| Formula | Symmetry | Case | Method | Remark | Calculated largest energy gap near the Fermi level [eV] | Calculated gap between the highest occupied and lowest unoccupied levels [eV] | Total spin moment per cell [Bohr magnetons] | Maximum local spin moment [Bohr magnetons] |
|---|---|---|---|---|---|---|---|---|
| Pb5HfTi4O15 | Cm | neutral Pb vacancy (site 4 of 5), 25-atom cell | HSE03 | doubtful: the moment doesn't fit the electron count, so bands are partly filled on this k-mesh | 2.781 | 0.000 | 1 | 0.131 |